Computed values

With r²SCAN+rVV10, we obtain for the 180° domain wall on (010) in polar orthorhombic (Pca21) ZrO2 (ε_biaxial = +1% in the plane perpendicular to the polar axis, tetragonal pattern preserved, polar layers in register) a ⟨d(Zr)⟩ in the domain interior of 2.170 Å, a Zr mean bond length (domain wall) of 2.189 Å and an avg. Zr bond length, DW migration TS of 2.193 Å.